Computed values

| formula | symmetry | system | theory | result |
|---|---|---|---|---|
| LuTiGe | P4/nmm | - | N12 | atomic volume 19 Å3/atom |
| TiTaCoAl5 | P4/mmm | using the TiTaNbAl5 cell parameters | DFT (r2SCAN) | ⟨d_NN⟩ 2.792 Å; mean distance between the cobalt site and the 12 closest atoms 2.797 Å |